Calculated properties

the (100) θ-CuGa2 surface (outermost layer a half layer of Ga, subsurface Cu) was studied in r2SCAN, where its tensile surface stress averaged over directions equals 1.0 N/m.

the (100) LuNi2O4 surface (space group Fd-3m, no. 227) (outermost layer a half layer of Lu, subsurface 2 O) was studied in r2SCAN, where its tensile surface stress averaged over directions equals 1.2 N/m.

Within r2SCAN, the (001) surface of Zn2SnSiAs4 (space group I-42m) (ending in half a plane of Zn over 2 As) is found to have a tensile surface stress averaged over directions of 0.3 N/m.

the (100) AsGe2Te4 surface (space group C2/m, no. 12) (outermost layer a half layer of As, subsurface 2 Te) was studied in r²SCAN+rVV10, where its tensile surface stress averaged over directions equals 0.1 N/m.

the (100) wurtzite-stannite Ag2HgSe4Sn surface (outermost layer AgSe, subsurface HgSnSe2) was studied in r²SCAN+rVV10, where its tensile surface stress averaged over directions equals 0.2 N/m.

the (100) CdSnTe4Tl2 surface (space group I-42m, no. 121) (outermost layer 2 Te, subsurface Tl2CdSn) was studied in r²SCAN+rVV10, where its tensile surface stress averaged over directions equals 0.3 N/m.

Within r2SCAN, the (310) Ag2Eu3 surface (space group P4/mbm, no. 127) (outermost layer Ag, subsurface 2 Eu) is found to have a tensile surface stress averaged over directions of 0.3 N/m.

Within r2SCAN, the (101) NbRu2Y2 surface (space group Immm, no. 71) (outermost layer a half layer of Nb, subsurface Y) is found to have a tensile surface stress averaged over directions of 2.0 N/m.

Within r2SCAN, the (001) AsHoPd surface (space group Pnma, no. 62) (outermost layer Pd, subsurface As) is found to have a tensile surface stress averaged over directions of 1.1 N/m.

Within r2SCAN, the (110) surface of MgPdAgGa (space group F-43m) (ending in MgPdAgGa over MgPdAgGa) is found to have a tensile surface stress averaged over directions of 2.0 N/m.

the (001) IrN2Sr2 surface (space group I4/mmm, no. 139) (outermost layer SrN, subsurface Ir) was studied in r2SCAN, where its tensile surface stress averaged over directions equals 1.9 N/m.

Within r²SCAN+rVV10, the (10-2) LaS6Yb3 surface (space group P2_1/m, no. 11) (outermost layer La, subsurface S) is found to have a tensile surface stress averaged over directions of 0.2 N/m.